Simulation summary

| compound | space group | system | functional | result |
|---|---|---|---|---|
| Ti2CuGe | P4/mmm | ε_biax = +0.5% in the (001) plane | DFT-HSE06 | lowest optical phonon at the zone centre (negative if imaginary) 123.7 cm⁻¹ |
| MgScPdNi | F-43m | - | PET-OMat-S (machine-learned potential) | lowest optical phonon at the zone centre (negative if imaginary) 108.0 cm⁻¹ |
| Ti2Mo2C3 | C2/m | +2.25% biaxial strain in the (001) plane | PET-OMat-S (machine-learned potential) | lowest optical phonon at the zone centre (negative if imaginary) 189.8 cm⁻¹ |
| MoTaW4 | Cmmm | - | DFT-PBEsol | lowest optical phonon at the zone centre (negative if imaginary) 148.5 cm⁻¹ |
| ScMoSnN | P-3m1 | - | DFT-PBEsol | lowest optical phonon at the zone centre (negative if imaginary) 70.03 cm⁻¹ |
| LaRhNiGa2 | I-4m2 | - | DFT-PBEsol | lowest optical phonon at the zone centre (negative if imaginary) 107.5 cm⁻¹; resistivity from phonons at 300 K (in the basal plane) 53.77 μΩ cm; resistivity from phonons at 300 K (along c) 19.18 μΩ cm; electron-phonon coupling constant λ 0.585; electrons' mean free path at 300 K 4.312 nm |
| Ga4As2BiP | I-4 | - | PET-OMat-S (machine-learned potential) | lowest optical phonon at the zone centre (negative if imaginary) 62.11 cm⁻¹ |
| Y3B2 | R-3m | - | HSE06+D3(BJ) | lowest optical phonon at the zone centre (negative if imaginary) 57.80 cm⁻¹ |
| K2LaAgI6 | P-3m1 | - | DFT-HSE06 | lowest optical phonon at the zone centre (negative if imaginary) -33.37 cm⁻¹ |
| Ca5B3O9F | Cm | uniaxially strained by +0.75% along [010] | DFT-r2SCAN | lowest optical phonon at the zone centre (negative if imaginary) 37.71 cm⁻¹; mean electronic relative permittivity 2.784; long-wavelength refractive index (mean over directions) 1.669 |
| δ-AuSn | P63/mmc | uniaxially strained by -1% along [0001] | DFT-r2SCAN | lowest optical phonon at the zone centre (negative if imaginary) 47.46 cm⁻¹ |
| Ti3W5 | Cmmm | - | DFT-PBEsol | lowest optical phonon at the zone centre (negative if imaginary) 112.1 cm⁻¹; electron-phonon coupling constant λ 0.756; electrons' mean free path at 300 K 3.699 nm |